Computed values

| formula | space group | case | method | remark | result |
|---|---|---|---|---|---|
| Ti3MoRh | Cmcm, no. 63 | - | r²SCAN+SOC | doubtful: it includes the strain energy of another functional's geometry | E_form -0.45 eV atom⁻¹ |
| Au2Ag | Pnma, no. 62 | (100)-oriented surface, 11.6 Å thick film | HISS | - | theoretical E_gap 0.00 eV |
| RhClI2 | C2/m, no. 12 | freestanding sheet, thickness of 2 layers | MS0 | - | theoretical lowest direct bandgap 1.791 eV |
| Hf2CrIn | P4/mmm, no. 123 | (110)-oriented surface, 9.2 Å thick film | DFT-HSE06 | doubtful: the cells may be in different spin or electronic states, so their differences needn't come from the stated change | workfunction 4.55 eV |
| Mg4In4Sn | I4/mmm, no. 139 | (001)-oriented surface, 6.6 Å thick film | HSEsol | doubtful | workfunction 4.05 eV |
| TiTa2Ge3Si3 | C2, no. 5 | - | DFT-r2SCAN | - | N(E) within ~0.4 eV of EF 0.266 states/eV per atom |
| PtAg | P-3m1, no. 164 | (10-11)-oriented surface, 9.3 Å thick film | DFT-HSE06 | - | workfunction 4.50 eV |
| SrTlO2Br | P21/m, no. 11 | - | DFT-PBEsol | - | E_form -1.66 eV atom⁻¹ |